Simulation summary

crystal & space group & case & method & result \\
\hline
ZnHg$_2$S$_2$Se & No. 156 & (11$\bar{2}$0) surface plane, thickness t = 4.2 Å & PET-OMat-S+D3(BJ) (machine-learned potential) & specific surface energy 0.30 J m-2 \\
C54-TiSi$_2$ & - & (001) surface plane, thickness t = 10.7 Å & r²SCAN & DOS near E$_F$ (about ±0.2 eV) 0.538 states/eV per atom \\